Computed values

1. triclinic Ru4Sb3AsS4 in P1, #1: PBEsol CBM effective mass 0.79 m_e
2. Rh3Ni4, (001) surface slab, ~12 Å thick ({100} of the parent cubic lattice): PBEsol+SOC magnetic moment per atom 0.66 μ_B/atom
3. monoclinic PtPd6Au2(100) surface in C2/m, #12, 16.7 Å thick layer: EAM (force field) surface energy per unit area 1.64 J m⁻²
4. AlSnS2 in R-3m, neutral C interstitial, 28-atom cell: optB86b-vdW near-Fermi-level density of states (DOS, window half-width ≈ 0.4 eV) 0.135 states/eV per atom
5. beta-SrSi2, Ba(Sr), 1-in-10 replacement: r2SCAN near-Fermi-level density of states (DOS, window half-width ≈ 0.4 eV) 0.288 states/eV per atom
6. tetragonal Ti2PtSi2 in P4/mbm, #127: r2SCAN near-Fermi-level density of states (DOS, window half-width ≈ 0.2 eV) 0.570 states/eV per atom
7. monoclinic HfZrTi2Se8 in C2/m, #12, isolated sheet, number of layers: 1: MS-PBEl EA 5.18 eV
8. tetragonal TaIr(110) surface in P4/mmm, #123, 8.1 Å thick layer: HSE06 E_vac − EF 4.73 eV
9. Pd4CuAl3 in P4/mmm, (110) surface, 6.4 Å film: r2SCAN near-Fermi-level density of states (DOS, window half-width ≈ 0.2 eV) 0.366 states/eV per atom
10. wurtzite BP(10-10) surface, 8.3 Å thick layer: PBEsol VBM depth below vacuum 5.11 eV
11. LaRuSn3 in I4mm, Sb substituting for Sn (6-fold site), 1 in 15: PBEsol near-Fermi-level density of states (DOS, window half-width ≈ 0.4 eV) 0.431 states/eV per atom
12. orthorhombic VF3 in Pnma, #62: HSE06 magnetic moment per atom 0.50 μ_B/atom
13. rhombohedral Cs3Rb2CuSb2(11-20) surface in R-3m, #166, 12.5 Å thick layer: HISS calculated Eg^dir 0.876 eV
14. L10 AuCu, Hg(Au), 1-in-16 replacement: HSE06 near-Fermi-level density of states (DOS, window half-width ≈ 0.4 eV) 0.210 states/eV per atom
15. monoclinic ordered PtS1.5Se0.5 in Cm, #8, isolated sheet, number of layers: 1: rVV10 formation energy -0.32 eV per atom
16. CuSe2, (10-10) film, about 10 Å thick, with Te for the outermost Se: HSE06 calculated energy gap 0.00 eV
17. cubic MnIrCoAl(110) surface in F-43m, #216, 6.2 Å thick layer: HSE06 magnetic moment per atom 1.48 μ_B/atom
18. orthorhombic Ca2CdAs2 in Cmc2_1, #36, neutral V(As) (8-fold site), 30-atom simulation cell: r2SCAN mean radial shift ⟨Δr⟩ of the defect's first neighbours (negative if inward) -0.012 Å, displacement d_max of the most displaced host atom 0.408 Å
19. orthorhombic Ba2PtSi(010) surface in Amm2, #38, 5.0 Å thick layer: PET-OMat-S (machine-learned potential) surface energy per unit area 0.31 J m⁻²
20. tetragonal Nb2FePtSn2 in I-42d, #122: PBEsol compression modulus 174 GPa
21. tetragonal RbLiZnSe2 in I-4m2, #119, Sb(Se), 1-in-18 replacement: LDA net spin magnetization integrated over the cell 0.998 μB, largest local spin magnetic moment μ_spin 0.262 μB
22. Sc4SbAs3O12 in R3m: MS2 (remark: doubtful) orientationally averaged effective hole mass (harmonic average) 1.844 m_e
23. orthorhombic Ti6WIr5 in Cmmm, #65, neutral V(Ir) (site 1 of 3), 36-atom supercell, elemental reference states: r²SCAN+SOC (remark: doubtful: it includes the strain energy of another functional's geometry) defect formation enthalpy ΔHf 2.07 eV
24. cubic Zr4CuSe4S4(001) surface in F-43m, #216, 10.4 Å thick layer: r²SCAN+SOC (remark: doubtful: it includes the strain energy of another functional's geometry) surface energy per unit area 0.48 J m⁻²
25. D022 MoNi3 in I4/mmm, #139, neutral V(Ni) (site 1 of 2), 36-atom simulation cell: r2SCAN mean radial shift ⟨Δr⟩ of the defect's first neighbours (negative if inward) -0.036 Å, displacement d_max of the most displaced host atom 0.066 Å
26. InGaO3 II, Ir(Ga), 1-in-6 replacement: r²SCAN+D3(BJ)-ATM calculated HOMO-LUMO energy gap ΔEHL 0.000 eV
27. Sn2Si2CGe3 in Cmm2, neutral C vacancy (next to 4 Sn), 32-atom cell: HSE06 calculated HOMO-LUMO energy gap ΔEHL 0.000 eV
28. triclinic ordered InP0.75Sb0.25 in P1, #1, Ge(Sb), 1-in-4 replacement: r2SCAN unit-cell parameter a 4.211 Å, lattice parameter b 7.427 Å, c lattice constant 7.450 Å, average nearest-neighbor distance at the 4-coordinate dopant site 2.607 Å, volume change per atom -1.376 %
29. orthorhombic ordered MnAl2.5Ga0.5 in Cmmm, #65: r2SCAN average volume per atom 14.0 Å3/atom
30. orthorhombic BiSbSe3 in Pmn2_1, #31, isolated sheet, number of layers: 1: rVV10 formation energy -0.17 eV per atom
31. trigonal Pd2Cu7(11-20) surface in P-31m, #162, 4.5 Å thick layer: HISS (remark: doubtful) near-Fermi-level density of states (DOS, window half-width ≈ 0.2 eV) 0.159 states/eV per atom
32. chalcopyrite CuAlS2, Te(S), 1-in-16 replacement: HSE06 (remark: doubtful: it includes the strain energy of another functional's geometry) energy of substitution 1.41 eV